Simulation summary

Compound, Symmetry, System, Functional, Result
Cu2CdSn3S8, "R-3m, #166", spin-unpolarized, r2SCAN, volume 21.9 Å³/atom
LaMg2ZnP3, "P6_3/mmc, #194", -, phonons at Γ and the response to a field (r2SCAN), "static permittivity, as AMSET was given it 18.2; polar phonon's effective energy 29 meV"
Sr2CoScAsO3, P4/nmm, -, r2SCAN, density 5.27 g/cm³; energy above competing phases -22 meV/atom; cohesive energy 5.51 eV/atom; states at Fermi level 0.12 per eV per atom
Mn3Co4Al, I4/mmm, (110) surface, r2SCAN, surface energy 2.24 J/m2
Zn8TeSe7, "F-43m, #216", -, "AMSET without the carriers' screening of phonons (r2SCAN's bands fitted to HSE06's, with spin-orbit coupling)", share of polar phonons in the pure crystal's scattering of electrons at 600 K 97 %; ratio of the best axis's peak power factor with electrons at 600 K by AMSET to the worst axis's at that doping 1.0; peak power factor with electrons at 600 K by AMSET along the best axis 4.4 μW/(cm K²); conductivity with 10¹⁹ electrons per cm³ at 600 K by AMSET 184 S/cm; mobility with 10¹⁹ electrons per cm³ at 600 K by AMSET 115 cm²/(V s)
HfNb2Mo, "Immm, #71", -, r2SCAN, volume 18.2 Å³/atom
CsAsF4, "P2_1, #4", -, r2SCAN, density 3.75 g/cm³; energy above competing phases -16 meV/atom; cohesive energy 3.73 eV/atom
ilmenite-type ZnSnO3, R-3, -, r2SCAN's bands fitted to HSE06's (with spin-orbit coupling), "band gap of the bands used, in HSE06 with spin-orbit coupling 3.36 eV"